First-principles data

alpha-cristobalite SiO2 (101) surface, single silanol coverage 4.9 /nm², reaction O-H* + SiMe3(NMe2) → O-SiMe3* + HNMe2 (first ligand exchange), cell cross-section 1.63 nm² parallel to the surface; rev-vdW-DF2//r²SCAN+rVV10 (remark: r2SCAN+rVV10 missed its lab check on barriers); activation barrier (from the adsorbed state) 0.71 eV; transition-state energy (relative to the separated reactants) -0.26 eV; reverse barrier (from the adsorbed products) 1.41 eV; overall barrier (largest rise from any state to a later one, desorption included) 0.78 eV
stepped silicon (001)-(2×1) surface, rebonded SB edge structure, all other surface sites capped by H, reaction SiH3CH3(g) → SiH2CH3* + H* (dissociative adsorption) at the two atoms of the upper terrace's last dimer (bare Si and bare Si), cell cross-section 4.73 nm² parallel to the surface; HSE06-D3(BJ)//r²SCAN+rVV10 (remark: r2SCAN+rVV10 missed its lab check on barriers); activation barrier (from the adsorbed state) 0.15 eV; transition-state energy (relative to the separated reactants) -0.27 eV; reverse barrier 2.12 eV; overall barrier (largest rise from any state to a later one) 0.15 eV